BBaNO (space group P2₁/c) / r²SCAN / electron effective mass 0.87 electron masses
TmNiSb (space group F-43m) / r²SCAN / electron effective mass 0.64 electron masses